First-principles data

Calculations on CsNaLiTaS4 [I-4] (at 2 GPa) with r2SCAN yield a change in volume of -6.771 %.

With PBEsol, we obtain for Mg2Cd2Te3S [Cm] a hole mass (harmonic mean over directions) of 0.314 m_e, a shear modulus (Hill average) of 13.87 GPa, a Young's modulus (Hill average) of 37.48 GPa, a highest zone-centre vibration of the computed cell of 329.9 cm⁻¹, an energy of mixing from MgCdS2 and MgCdTe2 in the Cm structure of 6.570 meV/atom and a Poisson's ratio (Hill average) of 0.351.

Calculations on Mg2Zn2S3Te [Cmmm] with MS-PBEl yield a density of states within about 0.2 eV of the Fermi level of 0.100 states/eV per atom.

With PBEsol, we obtain for Rh3AsP [I2_12_12_1] (+1.6% biaxial strain in the (100) plane) (remark: without LO-TO splitting) a highest zone-center phonon frequency of 396 cm-1.

With PBEsol, we obtain for Ga2AlP2As [I-4m2] (at 2 GPa) a calculated band gap of 1.3 eV.

With LDA (VWN), we obtain for In2Ga4NP4As [P1] (remark: doubtful: it includes the strain energy of another functional's geometry) an energy of mixing from In6NP4As and Ga6NP4As in the R3 structure of -5.907 meV/atom.

Calculations on CaC2 [P4_2/mnm] with HSE06 (remark: doubtful: it includes the strain energy of another functional's geometry) yield a formation energy of 0.0 eV/atom. Experiment gives CaC2 (α) a formation enthalpy of -62.8 kJ/mol (298 K).

Calculations on Zr3Ti6CN2 [C2/m] with r2SCAN yield a lattice constant a of 7.710 Å, a lattice constant b of 8.572 Å, a lattice constant c of 5.600 Å, a density of 5.406 g/cm³, a mean distance to the nearest neighbour of 2.127 Å and a β of the conventional cell of 94.11 °.

With PET-OMAD-S (machine-learned potential), we obtain for ScNi [Pm-3m] a longitudinal speed of sound in a polycrystal of 5.528 km/s, a transverse speed of sound in a polycrystal of 2.872 km/s and an elastic Debye temperature of 386.3 K.

With r2SCAN+SOC, we obtain for Hf2ScCu3Al6 [C2/m] a volume of 16 Å³/atom.

Calculations on ordered K2Se0.5Te0.5 [R-3m] (on the lattice of Rb4SeTe) with DD-r2SCANH yield a calculated smallest direct gap of 3.508 eV.

Calculations on LaPd4Zn [Cmmm] (-4.5% biaxial strain in the (100) plane, other dimensions held) with HSE06 (remark: without LO-TO splitting) yield a highest zone-center phonon frequency of 299 cm-1.

With HISS, we obtain for Sr2Cu [Pnnm] an elastic Debye temperature of 164.4 K.

Calculations on Fe6ZnSi [P4/mmm] with PET-OMat-S (machine-learned potential) (remark: doubtful: it relaxed to a cell whose proportions differ from the given one's by over 8%) yield a lowest optical phonon at the zone centre (negative if imaginary) of 76.98 cm⁻¹.

Calculations on MgZrO3 [Imma] with LDA yield a calculated smallest direct gap of 3.001 eV.

With LDA (VWN), we obtain for VNiC [P-62m] (on the lattice of TiNiC) a net magnetic moment of 0.0 μB/atom.

Calculations on Mg3PI3 [Pm] with PBEsol yield a shear modulus (Hill average) of 8.31 GPa, a Young's modulus (Hill average) of 21.80 GPa, a Poisson's ratio (Hill average) of 0.312, a longitudinal speed of sound in a polycrystal of 2.991 km/s and a transverse speed of sound in a polycrystal of 1.563 km/s.

Calculations on YNiAuZn [R3m] (+2.25% biaxial strain in the (0001) plane, other dimensions held) with PBEsol yield a calculated band gap of 0.0 eV.

With SevenNet-0 (machine-learned potential), we obtain for La2GeMoO8 [I-4] (+0.8% biaxial strain in the (001) plane) an energy relative to the unstrained cell of 1.008 meV/atom and a mean in-plane stress, positive in tension of 1.434 GPa.

Calculations on NbMoSi2 [Imm2] with HSE06 yield a volume of 16 Å³/atom.

With HSE06, we obtain for Mg3CdZn4Se8 [P3m1] (remark: doubtful: it includes the strain energy of another functional's geometry) a formation energy of -1.0 eV/atom.

Calculations on W2O2I7Br [P1] with HSE06 yield a calculated smallest direct gap of 0.295 eV.

Calculations on K3AuC4N4 [R3c] with PET-OMat-S (machine-learned potential) yield a lowest optical phonon at the zone centre (negative if imaginary) of 17.55 cm⁻¹.

With PBEsol, we obtain for 2H-SiC [P63mc] a lowest optical phonon at the zone centre (negative if imaginary) of 253.3 cm⁻¹, a mean lattice thermal conductivity at 300 K of 500.8 W/(m K), a lattice thermal conductivity across the c axis at 300 K of 522.9 W/(m K), a lattice thermal conductivity along the c axis at 300 K of 456.5 W/(m K) and a mean lattice thermal conductivity at 300 K with a single isotope of each element of 566.5 W/(m K). In experiments on SiC (4H, P63mc), the thermal conductivity is 345 W/(m K) (single crystal, along c, 300 K, semi-insulating). In experiments on SiC (6H, P63mc), the thermal conductivity is 4.9 W/(cm K), or 490 W/(m K) (single crystal, in the basal plane, 300 K, n-type, N impurity 1e17 per cm3, longitudinal heat flow). In experiments on SiC (phase not stated), the thermal conductivity is 4.9 W/(cm K) (substrate).

With r2SCAN, we obtain for Li2CaCd2Te4 [C2/m] a hole mass (harmonic mean over directions) of 0.465 m_e.

With HSE06, we obtain for NiAl3 [C2/m] (remark: doubtful: it relaxed to a cell whose proportions differ from the given one's by over 8%) a calculated band gap of 0.0 eV. As measured, NiAl3 (Pnma) has a band gap of 0 eV (metallic, no gap).

Calculations on Ti2CuNi3Al2 [P-4m2] with r2SCAN yield a volume of 13 Å³/atom.

Calculations on Fe5SiAs [P4/mmm] (-3% biaxial strain in the (001) plane) with LDA yield a net magnetic moment of 1.2 μB/atom.

Calculations on ordered AlAs0.25Sb0.75 [P-4m2] (+2% uniaxial strain along [100]) with PBEsol yield an energy relative to the unstrained cell of 2.698 meV/atom and a uniaxial stress, positive in tension of 1.574 GPa.

Calculations on Cd3SSeTe [Cm] with PBEsol yield a formation energy of -0.5 eV/atom.

With MACE-MPA-0 (machine-learned potential), we obtain for Y2ScInN4 [P4/mmm] a formation energy of -1.2 eV/atom.

Calculations on TaPt [Cmcm] with PET-OMat-S (machine-learned potential) yield a lowest optical phonon at the zone centre (negative if imaginary) of 76.08 cm⁻¹.